CsAuIBr₂ (space group Fmmm) | PBE+D3(BJ) (remark: doubtful: it includes the strain energy of another functional's geometry) | formation energy: -1.03 eV per atom
SnGeO₂ (space group P4/nmm), neutral antisite Ge on the Sn sublattice (Ge_Sn), 32-atom host supercell | rev-vdW-DF2 | calculated widest gap near the Fermi level: 0.990 eV | calculated gap between filled and empty levels: 0.990 eV
CuAl (space group P6̄m2), Pb substitutional on Cu (Pb_Cu), site fraction 1/18 | DFT (PBE) (remark: doubtful) | substitution energy: 2.86 eV
tr6-calcium disilicide(112̄0) surface, slab thickness = 7.8 Å | DFT (PBE) | density of states within about 0.2 eV of the Fermi level: 0.293 states/eV per atom
Ti₂VPt (space group Fm3̄m) | RPBE | density of states within about 0.4 eV of the Fermi level: 0.891 states/eV per atom | spin polarisation near the Fermi level: -42.19 % | largest spin moment on one atom: 0.956 μB
V₂HfSi(110) surface (space group Fm3̄m), slab thickness = 6.5 Å | DFT (PBEsol) (remark: doubtful) | mean distance to the nearest neighbour: 2.588 Å | distance between the film's outermost nuclei: 4.512 Å | shortest distance between two atoms: 2.564 Å
CaBi₂Pb (space group P4/mmm), Ag substitutional on Pb (Ag_Pb), 25% Ag substitution | DFT (PBEsol) | density of states within about 0.4 eV of the Fermi level: 0.470 states/eV per atom
In₂Al₃As₅ (space group C2), Sn substitutional on Al (Sn_Al) (site 1 of 2), site fraction 1/9 | DFT (PBE) | lattice constant a: 13.28 Å | lattice constant b: 5.959 Å | lattice constant c: 9.394 Å | mean distance from the doped site to its 4 nearest neighbours: 2.704 Å | change in volume per atom: 2.737 %